the Tl₅Hg₂Te₅(112̄) surface [C2/m] was studied in r2SCAN+rVV10, where its surface energy equals 0.37 J/m².
MgHg₂Se₃ [Imm2] (temperature: 300, mass of: Se, mass: 32.1) was studied in Boltzmann equation in r2SCAN+rVV10, with Se's mass set to 32.1, where its share of the lattice thermal conductivity that is tunnelling between modes at 300 K by the Boltzmann equation in r2SCAN, with one element's mass changed equals 17.46 %, its share of the heat-carrying phonons' scattering that is by four-phonon collisions at 300 K by the Boltzmann equation in r2SCAN, with one element's mass changed equals 38.2 %, its free path beyond which half of the heat is carried at 300 K by the Boltzmann equation in r2SCAN, with one element's mass changed equals 6.8 nm, its lattice thermal conductivity along a at 300 K by the Boltzmann equation in r2SCAN, with one element's mass changed equals 1.32 W/(m K), its lattice thermal conductivity along b at 300 K by the Boltzmann equation in r2SCAN, with one element's mass changed equals 0.37 W/(m K) and its lattice thermal conductivity along c at 300 K by the Boltzmann equation in r2SCAN, with one element's mass changed equals 0.51 W/(m K).
Within r2SCAN+rVV10, AgCd₂AlTe₄ [I4̄2m] is found to have a shear modulus of 15 GPa and a Young's modulus of 41 GPa.
Within r2SCAN+rVV10, SrAg₄Sb₂ [R3̄m] is found to have a formation energy of -0.36 eV per atom.